Calculated properties

## O6 Pb1 Sr1 Ti2 (space group Amm2), -1% biaxial strain parallel to (001)
DFT (PBE) results
m_h* (harmonic average over directions): 0.703 m₀

## B2 N6 Sc3 Y1 (space group Cm), -1% biaxial strain parallel to (100)
DFT (PBEsol) results
m_h* (harmonic average over directions): 1.488 m₀
E(ε) − E(0): 1.858 meV/atom
mean in-plane stress (negative in compression): -1.936 GPa

## Cd1 Mg1 O3 Zn1 (space group P3m1)
DFT (PBE) results
m_h* (harmonic average over directions): 0.498 m₀

## Al4 Cd1 Mg1 O8 (space group F-43m)
DFT (PBE) results
remark: doubtful
m_h* (harmonic average over directions): 1.067 m₀

## Zr2SiGeO8 (space group Imm2)
LAK results
m_h* (harmonic average over directions): 1.802 m₀

## V2O5 (vanadium(V) oxide) (space group Pbam), under 10 GPa pressure
PW91 results
m_h* (harmonic average over directions): 1.133 m₀

## Mo3 Se3 Te5 W1 (space group P3m1)
DFT (PBE) results
m_h* (harmonic average over directions): 1.039 m₀

## tetragonal γ-lithium aluminum oxide, (001) in-plane biaxial strain of +1.6%, no out-of-plane cell relaxation
DFT (PBEsol) results
m_h* (harmonic average over directions): 2.578 m₀
E(ε) − E(0): 2.916 meV/atom
mean in-plane stress (negative in compression): 3.179 GPa

## La3 N3 O4 Si2 (space group Immm), +2.25% biaxial strain parallel to (001)
DFT (PBE) results
remark: doubtful
m_h* (harmonic average over directions): 2.086 m₀

## Mo1 Te6 W2 (space group P3m1)
r2SCAN+rVV10 results
m_h* (harmonic average over directions): 1.307 m₀

## Bi1 O6 Pb2 Ta1 (space group Amm2), [001], [100] shear strain component = +2.25%
DFT (r2SCAN) results
m_h* (harmonic average over directions): 0.657 m₀
E(ε) − E(0): -0.177 meV/atom
shear stress σ_s: -0.119 GPa

## BaSrTi2O6 (BST50) (space group P4mm), +1.5% biaxial strain parallel to (001)
rSCAN results
remark: doubtful
m_h* (harmonic average over directions): 1.205 m₀

## Ba2 O6 Sn1 Ti1 (space group P4mm), +0.5% biaxial strain parallel to (001)
DFT (PBE) results
remark: doubtful
m_h* (harmonic average over directions): 1.132 m₀

## LuAgS2 (space group I41/amd)
DFT (PBE) results
m_h* (harmonic average over directions): 0.462 m₀

## Ag1 Cs1 H4 O5 S1 (space group Cm)
PBEsol+D3(BJ) results
m_h* (harmonic average over directions): 4.463 m₀

## Ca1 Ga2 O6 Pb1 (space group R-3), under 3 GPa pressure
DFT (r2SCAN) results
remark: doubtful
m_h* (harmonic average over directions): 2.184 m₀

## Sr2HfTiO6 (space group P4/mmm), at 12 GPa
DFT-LDA results
m_h* (harmonic average over directions): 1.131 m₀

## Ir2 Li1 Na1 O4 (space group P2/m), +2.4% biaxial strain parallel to (010)
WC results
remark: doubtful
m_h* (harmonic average over directions): 2.660 m₀

## Li2TaNbO6 (space group C2), +3% uniaxial strain along [001]
DFT (PBEsol) results
remark: doubtful
m_h* (harmonic average over directions): 1.599 m₀

## gamma-gallium selenide (space group R3m), (0001) in-plane biaxial strain of +2.4%, no out-of-plane cell relaxation
rev-vdW-DF2 results
remark: doubtful: the gap is so narrow that the bands may be inverted
m_h* (harmonic average over directions): 0.096 m₀
measured: GaSe (phase not stated): hole mass 0.5 m_e (density-of-states, approximate value, p-type, Hall constant)

## B2 O7 Sc2 Sr1 (space group R32)
DFT (PBE) results
remark: doubtful
m_h* (harmonic average over directions): 4.957 m₀

## Na2S3 (space group Cmc21)
r2SCAN+D3(BJ) results
remark: doubtful
m_h* (harmonic average over directions): 1.576 m₀

## Cd2 S5 Se3 Zn6 (space group P3m1), +1.5% biaxial strain parallel to (11-20)
DFT (PBEsol) results
m_h* (harmonic average over directions): 0.345 m₀
E(ε) − E(0): 3.305 meV/atom
mean in-plane stress (negative in compression): 1.747 GPa

## As1 Cl9 Cs3 Sb1 (space group P3m1)
DFT (PBE) results
m_h* (harmonic average over directions): 1.230 m₀